CO(ads) on Mo(111) | rev-vdW-DF2 | nearest-neighbour C_ads–Mo_surf distance: 2.12 Å | nearest-neighbour O_ads–Mo_surf distance: 2.09 Å | intramolecular C–O bond length of the adsorbed species: 1.29 Å
acetone adsorbed on bare β-Mo2N(001), non-dissociative adsorption, θ = 0.69 nm⁻² | r2SCAN+rVV10 (remark: the surface is metastable, as it has a lower form) | shortest interfacial C-Mo bond, adsorbate C to substrate Mo: 2.29 Å | shortest interfacial O-Mo bond, adsorbate O to substrate Mo: 2.14 Å | shortest interfacial H-Mo bond, adsorbate H to substrate Mo: 2.04 Å | largest change in carbon-oxygen bond length on adsorption: 0.233 Å | largest change in carbon-hydrogen bond length on adsorption: 0.033 Å | maximum adsorption-induced C–C bond length change: 0.020 Å